Simulation summary

## bare Mo(110) slab, surface Mo atom (bonded to 10 Mo, and to 3 C of the adsorbate; 0.1 Å above the adsorbate-free surface's top heavy atom) beside reacted PhSH (split into C6H5S (on Mo) and H (on Mo)), coverage 0.89 per nm²
PBEsol ΔSCF on r²SCAN+rVV10 geometries results
remark: its lab check passed, but had no case like this; other products may be lower
Mo 3d5/2 binding energy (referenced to the Fermi level, calibrated to one measured line): 227.79 eV
ΔBE(Mo 3d5/2) vs. the substrate peak: -0.10 eV